First-principles data

crystal & symmetry & system & lab value & method & remark & result \\
\hline
rhombohedral ordered Sn0.25Si0.25Ge0.5 & #160 & -0.8% uniaxial strain along [0001] & - & revTPSS & - & density of states within about 0.2 eV of the Fermi level 0.046 states/eV per atom; energy relative to the unstrained cell 0.590 meV/atom; uniaxial stress, positive in tension -0.965 GPa \\
rhombohedral lead zirconate titanate 50/50 & #160 & - & - & BLYP & - & calculated smallest direct gap 2.853 eV \\
Ga2SeTe2 & - & nanosheet, on the lattice of Sc2SeTe2 & - & LDA & - & density of states within about 0.2 eV of the Fermi level 0.442 states/eV per atom \\
orthorhombic TaNbW2Se8 & #25 & +1.6% biaxial strain in the (010) plane & - & rev-vdW-DF2 & - & volume 21.9 Å³ per atom \\
cubic manganese monoselenide & #225 & - & a = 5.463 Å (alpha, NaCl type), density 5.45 g/cm³ & PBEsol & not the ground state & lattice constant a 5.234 Å; density 6.202 g/cm³; mean distance to the nearest neighbour 2.617 Å \\
monoclinic Pt4SSe4Te3 & #8 & - & - & vdW-DF-cx & - & calculated band gap 0.00 eV \\
monoclinic ordered Sn0.75Ge0.25O2 & #3 & +2% uniaxial strain along [010] & - & PBEsol & - & energy relative to the unstrained cell 2.493 meV/atom; uniaxial stress, positive in tension 3.744 GPa \\
CuAu-ordered In0.5Ga0.5Sb & #115 & - & - & LDA & without LO-TO splitting & top optical phonon 208 cm⁻¹ \\